Calculated properties

At the r²SCAN level, NiFeB$_2$ (space group Pmc2$_1$, #26) (no spin) shows a bulk modulus B of 312 GPa.